First-principles data

We ran PBE on NaLiTaNbO6 in R3 (-1.5% biaxial strain in the (11-20) plane) and found that its computed smallest direct gap is 3.163 eV.